According to PBEsol on HSE06 geometries, the Si–As complex (SiGe–AsGe) in rutile GeO₂ [No. 136] (charge 0, spin 1/2, about C2v symmetry, nucleus: As with 6 O at 1.94 to 1.95 Å, part of the defect and with the most spin) (remark: this charge is never the stable one) has a CQ(⁷⁵As) of -22.0 MHz and a Voronoi spin population of the atom of 0.237 electrons. According to r²SCAN on HSE06 geometries, Au replacing Ga (AuGa) in cubic GaAs (charge 0, spin 1, about C3v symmetry, nucleus: As with 3 Ga at 2.43 to 2.46 Å and 1 Au at 2.53 Å, 2.53 Å from the atom with the most spin, mean of 3 alike) (remark: the ground state is unsure; sensitive to the k-mesh; rough, as it's sensitive to the k-mesh) has a CQ(⁷⁵As) of 39.2 MHz.